When GaAlAsBi in R3m (+1% biaxial strain in the (11-20) plane, other dimensions held) is calculated with DFT-PBE, the mean distance to the nearest neighbour is 2.583 Å, the shortest distance from Al to its first shell of neighbours is 2.500 Å and the longest distance from Al to its first shell of neighbours is 2.725 Å.
We ran DFT (r2SCAN) on fluorite-type lutetium dihydride in Fm-3m (+1.5% biaxial strain in the (110) plane, other dimensions held) and found that its mean distance to the nearest neighbour is 2.178 Å, its shortest distance from Lu to its first shell of neighbours is 2.178 Å and its longest distance from Lu to its first shell of neighbours is 2.190 Å.
We ran DFT-PBEsol on CeZrNi4 in F-43m (-3% biaxial strain in the (001) plane, other dimensions held) and found that its mean distance to the nearest neighbour is 2.528 Å, its shortest distance from Zr to its first shell of neighbours is 2.812 Å and its longest distance from Zr to its first shell of neighbours is 2.959 Å.
When CrBaSb2 in I4/mmm (+1.5% uniaxial strain along [001], other dimensions held) is calculated with DFT-PBE, the mean distance to the nearest neighbour is 3.054 Å, the shortest distance from Sb to its first shell of neighbours is 2.759 Å and the longest distance from Sb to its first shell of neighbours is 3.118 Å.
When NbRuSr2O6 in I4/m (-4.5% biaxial strain in the (001) plane, other dimensions held) is calculated with DFT-PBE, the mean distance to the nearest neighbour is 2.067 Å, the shortest distance from Nb to its first shell of neighbours is 1.933 Å and the longest distance from Nb to its first shell of neighbours is 1.997 Å.
When TiGeO4 in Cmmm (on the lattice of SiGeO4) is calculated with DFT-PBEsol, the mean distance to the nearest neighbour is 1.825 Å and the mean distance from the Ti site to its 6 nearest neighbours is 1.866 Å.
When GaCsOS in Pmm2 (on the lattice of CsGaOSe) is calculated with DFT-PBEsol, the mean distance to the nearest neighbour is 2.294 Å and the mean distance from the S site to its 2 nearest neighbours is 2.357 Å.
We ran DFT (r2SCAN) on Zr2N in P42/mnm (+3.6% uniaxial strain along [001], other dimensions held) and found that its mean distance to the nearest neighbour is 2.267 Å, its shortest distance from N to its first shell of neighbours is 2.267 Å and its longest distance from N to its first shell of neighbours is 2.317 Å.
We ran DFT-PBEsol on thortveitite-type indium germanate (+5.4% shear strain between [100] and [010]) and found that its mean distance to the nearest neighbour is 1.819 Å, its shortest distance from O to its first shell of neighbours is 1.734 Å and its longest distance from O to its first shell of neighbours is 1.768 Å.
We ran DFT-PBE on GaScYN3 in P3m1 (on the lattice of YScInN3) and found that its mean distance to the nearest neighbour is 2.316 Å and its mean distance from the Ga site to its 6 nearest neighbours is 2.303 Å.
We ran DFT-PBE on Au3KS2 in C2/m (on the lattice of RbAu3S2) and found that its mean distance to the nearest neighbour is 2.503 Å and its mean distance from the K site to its 12 nearest neighbours is 3.724 Å.
When W4Ta3 in R3 (+1.5% shear strain between [1-100] and [11-20]) is calculated with DFT-PBE, the mean distance to the nearest neighbour is 2.755 Å, the shortest distance from Ta to its first shell of neighbours is 2.743 Å and the longest distance from Ta to its first shell of neighbours is 3.289 Å.
We ran DFT-PBEsol on ScTaNb2Mn2 in Imm2 (-3% biaxial strain in the (001) plane, other dimensions held) and found that its mean distance to the nearest neighbour is 2.601 Å, its shortest distance from Nb to its first shell of neighbours is 2.495 Å and its longest distance from Nb to its first shell of neighbours is 2.971 Å.
When TiCuSn in P63mc (+4.5% shear strain between [1-100] and [11-20]) is calculated with DFT-PBEsol, the mean distance to the nearest neighbour is 2.593 Å, the shortest distance from Sn to its first shell of neighbours is 2.508 Å and the longest distance from Sn to its first shell of neighbours is 3.216 Å.
When ThPd2Si2 in I4/mmm (+2.4% biaxial strain in the (001) plane, other dimensions held) is calculated with DFT (r2SCAN), the mean distance to the nearest neighbour is 2.629 Å, the shortest distance from Si to its first shell of neighbours is 2.410 Å and the longest distance from Si to its first shell of neighbours is 2.521 Å.
We ran DFT (LDA) on NbTa2C3 in Ima2 (on the lattice of Ta2NbN3) and found that its mean distance to the nearest neighbour is 2.100 Å and its mean distance from the C site to its 5 nearest neighbours is 2.119 Å.